Q: What does r2SCAN, an upper bound give for NbCsSBr₄ (space group C2)?
A: The E_nonpolar − E_polar is 65.5 meV/atom and the ferroelectric switching barrier is 65.5 meV/atom.

Task: estimate the r2SCAN+rVV10, an upper bound result for BeTe (space group F4̄3m).
Answer: E_nonpolar − E_polar 0.0 meV/atom and ferroelectric switching barrier 0.0 meV/atom